LAK on r2SCAN geometries predicts that the 24 Zn atoms in non-crystalline Ga-Zn oxide of metal composition Ga:Zn = 2:1 (pristine, quenched model 6) (remark: such values missed their lab check; a learned potential made the glass) has an all-site mean magnitude of C_Q (eQV_zz/h) for ⁶⁷Zn of 25.2 MHz, an average magnitude of C_Q(⁶⁷Zn) for the 20 Zn atoms bonded to 4 O of 23.6 MHz and an average magnitude of C_Q(⁶⁷Zn) for the 3 Zn atoms bonded to 5 O of 23.9 MHz. r2SCAN with semicore states predicts that the 12 Zn atoms in amorphous 2:3:1 indium-gallium-zinc oxide (pristine, quenched model 5) (remark: such values missed their lab check; a learned potential made the glass) has an all-site mean magnitude of C_Q (eQV_zz/h) for ⁶⁷Zn of 21.9 MHz, an average magnitude of C_Q(⁶⁷Zn) for the 8 Zn atoms bonded to 4 O of 24.4 MHz and an average magnitude of C_Q(⁶⁷Zn) for the 4 Zn atoms bonded to 5 O of 16.8 MHz.